Simulation summary

Compound, Symmetry, Case, Method, Result
Cu4SSeTe2, P3m1, +3% biaxial strain in the (10-10) plane, r2SCAN+rVV10+SOC, density of states within about 0.2 eV of the Fermi level 0.731 states/eV per atom
MgCd2Zn2O5, R3m, -, r2SCANh, computed band gap 1.49 eV
Ge6S2Se3Te, C2/m, -, HSE, computed band gap 0.00 eV
Al4P3As, P-4m2, -1% biaxial strain in the (001) plane, r²SCAN, strain normal to the (001) plane 0.961 %